ZnNi$_{4}$Zr [F$\bar{4}$3m], neutral $\mathrm{Zn_{Ni}}$ defect, 24-atom supercell, referenced to the pure elements
functional: LDA
remark: doubtful: it includes the strain energy of another functional's geometry
formation energy E$_{f}$: 0.30 eV

HfSiC$_{2}$ [R3m], neutral $\mathrm{Va_{Hf}}$ defect, 28-atom supercell, referenced to the pure elements
functional: PW91
remark: doubtful: it includes the strain energy of another functional's geometry
formation energy E$_{f}$: 7.14 eV

Pb2TiTaO6 [P4/mmm], neutral Pb vacancy, 30-atom cell, from the pure elements
functional: PBE
formation energy E$_{f}$: -1.52 eV

MgK$_{6}$O$_{4}$ [P6$_{3}$mc], neutral $\mathrm{Li_{i}}$ defect, 44-atom supercell, referenced to the pure elements
functional: PBEsol
formation energy E$_{f}$: 1.14 eV

ordered Hf$_{0.5}$Zr$_{0.5}$N [P$\bar{1}$], neutral $\mathrm{Va_{N}}$ defect (next to 4 Hf and 2 Zr), 32-atom supercell, referenced to the pure elements
functional: PBE
remark: doubtful
formation energy E$_{f}$: 2.98 eV

CoMnTi$_{2}$ [Fm$\bar{3}$m], neutral $\mathrm{Mn_{Co}}$ defect, 32-atom supercell, referenced to the pure elements
functional: PBEsol
formation energy E$_{f}$: 0.24 eV

rock-salt CaTe [Fm-3m], neutral Ca vacancy, 32-atom cell, Te-rich
functional: r2SCAN+D3(BJ)-ATM
formation energy E$_{f}$: 2.27 eV

In$_{2}$ScYN$_{4}$ [P4/mmm], neutral $\mathrm{Y_{Sc}}$ defect, 32-atom supercell, referenced to the pure elements
functional: PBE
remark: doubtful: it includes the strain energy of another functional's geometry
formation energy E$_{f}$: 0.42 eV

GeSiCSn [R3m], neutral $\mathrm{Ge_{i}}$ defect, 28-atom supercell, referenced to the pure elements
functional: PET-OMat-S (machine-learned potential)
formation energy E$_{f}$: 3.81 eV

ordered Hf$_{0.25}$Zr$_{0.5}$Ti$_{0.25}$Si [Pm], neutral $\mathrm{Va_{Hf}}$ defect, 32-atom supercell, referenced to the pure elements
functional: r2SCAN+D3(BJ)-ATM
formation energy E$_{f}$: 3.90 eV

AgSe [F$\bar{4}$3m], neutral $\mathrm{Ag_{Se}}$ defect, 32-atom supercell, Se-rich conditions
functional: PET-OMAD-S (machine-learned potential)
formation energy E$_{f}$: 0.71 eV

TiLi$_{2}$O$_{3}$ [Immm], neutral $\mathrm{Va_{Ti}}$ defect, 30-atom supercell, referenced to the pure elements
functional: PBEsol
formation energy E$_{f}$: 14.78 eV